DFT results

Within TPSS, the barium calcium sulfide BaCa3S4 (space group Cmmm) is found to have a volume of 25.7 Å³/atom.
Within EAM (force field), Fe2Co7Pt3 intermetallic (space group Cm) (-1% (001) biaxial strain) is found to have a volume of 11.7 Å³/atom.